DFT results

Calculations on MgPt$_{3}$O$_{8}$ (R-3m) with r2SCAN+D3(BJ) yield a volume of 11.7 Å³/atom.
With r2SCAN, we obtain for PtAuAg$_{2}$(11-20) surface (P-6m2) (7.0 Å film) a density of states within about 0.2 eV of the Fermi level of 0.352 states/eV per atom.
With r2SCAN, we obtain for Cd$_{4}$HgTe$_{5}$(100) surface (I-4m2) (6.9 Å film) an electron affinity of 3.82 eV.
With PBEsol, we obtain for V$_{3}$WRh$_{8}$ (C2/m) (remark: doubtful: it relaxed to a cell whose proportions differ from the given one's by over 8%) a formation energy of -0.27 eV/atom.